- m-zirconium dioxide, Os on the Zr site (Os_Zr), charge -3, spin 1/2, about C1 symmetry, nucleus: Zr with 7 O at 2.06 to 2.22 Å, 3.55 Å from the atom with the most spin: DD-PBE0 on HSE06 geometries (remark: not checked against measurements; this charge is never the stable one) C_Q(⁹¹Zr) -18.0 MHz
- zirconium orthosilicate (#141), oxygen–silicon divacancy (V_O–V_Si), charge -3, spin 1/2, about Cs symmetry, nucleus: Zr with 7 O at 2.14 to 2.30 Å, with the most spin: DD-PBE0 on HSE06 geometries (remark: not checked against measurements) C_Q(⁹¹Zr) -20.4 MHz
- ordered Hf0.5Zr0.5O2 (#7), Co on the Hf site (Co_Hf), polar orthorhombic phase, Hf and Zr in alternate (001) planes, charge 0, spin 5/2, about C1 symmetry, nucleus: Zr with 7 O at 2.05 to 2.29 Å, 3.65 Å from the atom with the most spin: DD-PBE0 on HSE06 geometries (remark: not checked against measurements; a lower, rearranged state exists) C_Q(⁹¹Zr) 20.9 MHz